{"compound": "reaction Rh(hfac)(CO)2* → Rh(CO)2* + hfac* on Rh(111) precovered with 11.4 Al per nm²", "system": "1.57 nm² cell, hfac: hexafluoroacetylacetonate", "method": "RPBE//rev-vdW-DF2", "remark": "the layer has a lower arrangement that the search missed; the surface itself rearranges; the search may have missed a lower arrangement of the layer; it binds differently on the clean surface", "energy of the transition state less that on the clean surface, both relative to the gas [eV]": -3.34}
{"compound": "reaction SiH4* → SiH3* + H* on Si-terminated tetragonal MoSi2(112) precovered with 3.6 (Cp) per nm²", "system": "supercell area of 1.65 nm²", "method": "harmonic transition-state theory on rev-vdW-DF2", "remark": "this method missed its lab check on clean surfaces' barriers; the barrier may be too high, as the path starts above the reactants' lowest state; the layer rearranges into a higher form than its reference, and a lower one may exist; the search may have missed a lower arrangement of the layer", "log10 of the forward rate constant in s⁻¹ (200 °C)": 0.3, "log10 of the forward rate constant in s⁻¹ (300 °C)": 2.2, "log10 of the forward rate constant in s⁻¹ (400 °C)": 3.5, "log10 of the reaction probability per collision from the gas (300 °C, if the layer doesn't block it)": -10.3}
{"compound": "diamond-cubic Ge", "system": "pair made of B on a lattice site and N on a lattice site, at the measured lattice, charge 0, C3v symmetry, local vibrational mode: the 2nd highest of 3, 2-fold degenerate", "method": "PBEsol", "harmonic wavenumber (64-site cell, one k-point) [cm-1]": 553}
{"compound": "Rh in place of one Si atom in the top plane of the Si-terminated IrSi(011) surface", "system": "axes b < a < c", "method": "BEEF-vdW on rescaled rev-vdW-DF2 geometries", "remark": "the same calculation in rev-vdW-DF2 missed its lab check on pure metals", "substitution energy (Rh taken from solid Rh, Si returned to solid Si) [eV]": 1.99}
{"compound": "a-SiO2 (4.1 OH/nm²)", "system": "band of the O-H stretch of weakly hydrogen-bonded OH bonded to Hf and Si (one mode per cell) at the reacting site after the step O-H* + O-Hf(OMe)3* → (O)2Hf(OMe)2* + MeOH (earlier: Hf(OMe)4 monomer binds at O-H and loses OMe as MeOH), 1.5 nm² surface cell", "method": "r2SCAN+rVV10", "remark": "such values missed their lab check in r2SCAN+rVV10; one small patch, and a learned potential made the glass; the product may have lower forms", "harmonic wavenumber [cm-1]": 3715, "harmonic wavenumber with D in place of H [cm-1]": 2704}
{"compound": "amorphous In-Zn oxide (In:Zn = 1:3)", "system": "Zn atom (neighbours O at 1.94, 1.98 and 2.00 Å; H at 1.64 Å; nearest metal Zn at 2.74 Å; 1.64 Å from the defect) at an O vacancy holding one H (charge -1; as H on metal; the missing O was bonded to 2 In and 2 Zn; nearest metals Zn at 1.9 Å, In at 1.9 Å, Zn at 2.1 Å, In at 2.4 Å and Zn at 2.7 Å)", "method": "r2SCAN ΔSCF", "remark": "not checked against measurements; a learned potential made the glass; it may ionize in a larger cell; metals trap two of the electrons, and in HSE06 such forms are almost never as stable as charge +1; without the cell's charged background, about 0.2 eV higher per unit of positive charge", "core-level Zn 2p binding-energy shift (relative to its element's mean in the defect-free film) [eV]": -0.21}
{"compound": "Ir(hfac)(CO)* on Ir(100)", "system": "hfac: hexafluoroacetylacetonate", "method": "rev-vdW-DF2", "remark": "a bond is so stretched that an adsorbate may be little more than its pieces", "longest C-F bond length within the adsorbate [Å]": 1.36}
{"compound": "AlH(CH3) adsorbed on (110)-oriented RhAl with Al/Rh termination after predeposition of 15.8 Rh atoms/nm²", "system": "supercell area of 1.01 nm²", "method": "rev-vdW-DF2", "remark": "a bond is so stretched that an adsorbate may be little more than its pieces; a pose with a barely broken bond is lower; an adsorbed state may be short-lived", "net Bader charge on the adsorbate [e]": 1.13, "work function change on adsorption [eV]": -0.35, "highest harmonic wavenumber of the adsorbate [cm-1]": 3027}
{"compound": "amorphous Si:H at 10 at.% H concentration (cell composition H12Si108)", "system": "reaction Si-H + NH3 → Si-NH2 + H2 of one molecule with one Si-H bond, one typical site, bond length 1.5 Å, first shell of attacked Si: H 1.50 Å, Si 2.33 Å, Si 2.35 Å, Si 2.48 Å, first shell of leaving H: 1 Si", "method": "transition-state theory on r2SCAN+rVV10", "remark": "not checked against measurements; a learned potential made the glass; other bonds change too; some cells of the glass have a lower form; the highest of 2 saddles; no tunnelling or back reaction", "log10 of the rate per bond in s⁻¹ (in equilibrium with the gas at 1 bar, 400 °C)": -3.3, "log10 of the rate per bond in s⁻¹ (in equilibrium with the gas at 1 bar, 900 °C)": 0.3}
{"compound": "reaction Al(C2H5)(acac)* → Al(C2H5)* + acac* on Al/Cu-terminated η2-CuAl(001) (axes b < c < a)", "system": "acac: acetylacetonate", "method": "harmonic transition-state theory on RPBE//rev-vdW-DF2", "log10 of the forward rate constant in s⁻¹ (200 °C)": 0.8, "log10 of the forward rate constant in s⁻¹ (300 °C)": 3.4, "log10 of the forward rate constant in s⁻¹ (400 °C)": 5.2, "log10 of the backward rate constant in s⁻¹ (300 °C, per site at unit coverages)": 6.1}
{"compound": "clean (0001) surface of ruthenium", "system": "gain peak (mostly the Si-H stretch of SiH bonded to three Ru) in the infrared difference spectrum (after less before, reacting groups only, field normal to the surface, 20 cm-1 line width) of the step SiH3(NiPr2) → SiH3* + NiPr2*, 1.0 nm² surface cell", "method": "r2SCAN+rVV10", "remark": "such values missed their lab check in r2SCAN+rVV10; the product may have lower forms", "harmonic wavenumber [cm-1]": 2178}
{"compound": "one F atom on free-standing graphene with a four-atom hole (one C and its three neighbours) whose 6 rim atoms each carry one H", "system": "at its deepest site", "method": "HSE06-D3(BJ) on r2SCAN+rVV10 geometries", "net spin moment [μB]": 1}
{"compound": "Mo_Si at the CoSi2(111) (Si-terminated)/TaN(0001) (WC-type, N-terminated) coincidence interface", "system": "A = 0.86 nm² per solute, coincidence lattice of 7:12 surface meshes, azimuthal rotation 10.9°, TaN strained by -2.2% and -2.2%", "method": "r2SCAN", "remark": "not checked against measurements; an idealized interface, with no sites tried inside the TaN; a lower structure may exist; the clean interface may be only metastable; the conductor would break within itself first; the fracture surfaces are metastable", "free-surface segregation energy from a substitutional site in bulk CoSi2 (negative if bound) (solute on the CoSi2 fracture surface) [eV]": -0.31}
{"compound": "Mo at the coincidence interface of Cu(111) with Ru(0001)", "system": "one solute atom per 0.72 nm², matched at 13:12 surface cells, rotated by 16.1°, Ru strained by -2.7% and -2.7%", "method": "r2SCAN", "remark": "not checked against measurements; an idealized interface, with no sites tried inside the Ru", "segregation energy from a substitutional site in bulk Cu (negative if bound) (most stable site) [eV]": -1.28}
{"compound": "reaction TaBr5* → TaBr4* + Br* on Al-terminated Al3Ta(110) precovered with 5.0 C2H5 per nm²", "system": "supercell area of 1.4 nm²", "method": "r2SCAN+rVV10//rev-vdW-DF2", "remark": "the same calculation in rev-vdW-DF2 missed its lab check on clean surfaces' barriers; the layer rearranges into a higher form than its reference, and a lower one may exist; it binds differently on the clean surface", "energy of the transition state less that on the clean surface, both relative to the gas [eV]": 2.44}
{"compound": "m-ZrO2", "system": "pair made of Nb incorporated on the Zr sublattice and Sc incorporated on the Zr sublattice, charge +1, spin 1/2, about C1 symmetry, nucleus: Sc with 7 O at 2.12 to 2.31 Å, part of the defect, 2.2 Å from the atom with the most spin", "method": "HSE06", "remark": "transition-metal guests' couplings missed their lab check; a lower, rearranged state exists", "principal ⁴⁵Sc hyperfine value (smallest in size) [MHz]": -11.0, "principal ⁴⁵Sc hyperfine value (middle in size) [MHz]": -12.6, "principal ⁴⁵Sc hyperfine value (largest in size) [MHz]": -13.0, "core-polarization part of the isotropic ⁴⁵Sc hyperfine coupling [MHz]": 1.06}
{"compound": "β-Ga2O3", "space_group": "C2/m", "system": "Ti on Ga's site next to a vacancy of O, on the Ga site with 6 O neighbours at a mean 2.00 Å and the O site with 3 Ga neighbours at a mean 1.87 Å, net spin 0 μB at charge +1 and 1 μB at charge 0", "method": "DD-r2SCAN", "remark": "the pair isn't bound at some charges; such barriers missed their lab check, and real ones can be far lower", "Marcus capture barrier (electron capture at charge +1) [eV]": 0.07}
{"compound": "silicon (100) surface, initially bare with p(2×2) buckled dimers, with 5.1 × 10¹⁴ I atoms/cm² adsorbed", "system": "reaction I(g) → I(surface), 1.18 nm² supercell", "method": "RPBE//r2SCAN+rVV10", "remark": "r2SCAN+rVV10 missed its lab check on metals", "mean reaction energy (from zero up to this coverage) [eV]": -2.42}
{"compound": "the reaction acac* → CH3CCHC(CH3)O* + O* on Al/Ru-terminated RuAl(110)", "system": "acac: acetylacetonate", "method": "RPBE//rev-vdW-DF2", "remark": "not checked against measurements", "reaction energy (each species adsorbed separately) [eV]": -0.45}
{"compound": "amorphous InGaZnO_x (In/Ga/Zn molar ratio 3/1/2)", "system": "Zn atom (bonded to 4 O; 2.48 Å from the defect) at two interstitial H from a split H2 (charge 0; as one H on metal and a hydroxyl; the metals nearest to either H are Zn at 1.6 Å, Zn at 1.9 Å, Ga at 2.3 Å, Zn at 2.5 Å and In at 2.7 Å)", "method": "r2SCAN", "remark": "such values missed their lab check; a learned potential made the glass; includes a lasting rearrangement of the glass; the sign means little, as η is near 1", "quadrupole coupling C_Q of ⁶⁷Zn [MHz]": -25.4, "field-gradient asymmetry η": 0.95}
{"compound": "C on O's site with added H near the interface of amorphous Al2O3 on amorphous InGaZnO4", "system": "6.3 Å into the amorphous InGaZnO4 from interface 2", "method": "r2SCAN", "remark": "one site in one model; the defect moves or rebonds away from this site; an unsure charge correction; its depth differs with its charge; the passivant doesn't stay bonded at the defect; not checked against measurements", "binding energy (positive if bound) relative to a free H atom (Fermi level at the VBM of amorphous InGaZnO4) [eV]": 3.94, "binding energy (positive if bound) relative to a free H atom (Fermi level at mid-gap of amorphous InGaZnO4) [eV]": 3.19, "binding energy (positive if bound) relative to a free H atom (Fermi level at the CBM of amorphous InGaZnO4) [eV]": 2.43}
{"compound": "sinoite (Si2N2O)", "system": "pair made of Al incorporated on the Si sublattice and B incorporated on the Si sublattice, energetically preferred configuration in each charge state", "method": "HSE06", "remark": "the supercell may bias an open shell's anisotropy; its two charges lie on unlike sites or axes; not checked against measurements", "transition level above the valence band top at a hydrostatic volume change of -1.5% (+1/0) [eV]": 0.097, "transition level above the valence band top at a hydrostatic volume change of +1.5% (+1/0) [eV]": 0.027, "transition level above the valence band top at -2% biaxial strain in the (001) plane (+1/0) [eV]": 0.217, "transition level above the valence band top at -1% strain under uniaxial stress along [100] (+1/0) [eV]": 0.088, "transition level above the valence band top at +1% strain under uniaxial stress along [100] (+1/0) [eV]": 0.030}
{"compound": "wurtzite AlN", "space_group": "P63mc", "system": "B on Al's site next to Zr on Al's site, charge 0, spin 1/2, about C1 symmetry, nucleus: Al with 4 N at 1.85 to 1.90 Å, 3.25 Å from the atom with the most spin", "method": "PBEsol on HSE06 geometries", "quadrupole coupling eQVzz/h of ²⁷Al [MHz]": 1.98, "net spin on the atom (in its Voronoi cell) [electrons]": 0.011}
{"compound": "OCFO(a) → CO2(a) + F(a) on the Cu(111) facet", "method": "optB88-vdW//rev-vdW-DF2", "remark": "the same calculation in rev-vdW-DF2 missed its lab check", "activation barrier from the adsorbed reactant [eV]": 0.51}